According to DFT (r2SCAN), ScMg2Zn6 (space group P6/mmm) has a spectral width of the hyperbolic regime of 0.00 eV and an average interband ε₂ between 800 and 2500 nm of 52.
According to DFT (r2SCAN), Sc4PtGe3 (space group Pmm2) has a spectral width of the hyperbolic regime of 0.00 eV and an average interband ε₂ between 800 and 2500 nm of 33.
At the DFT (r2SCAN) level, Ti3CoPd2 (space group P4/mmm) shows a spectral width of the hyperbolic regime of 0.00 eV and an average interband ε₂ between 800 and 2500 nm of 42.
At the DFT (r2SCAN) level, Ni2GeTe (space group Pmmn) shows a spectral width of the hyperbolic regime of 0.00 eV and an average interband ε₂ between 800 and 2500 nm of 52.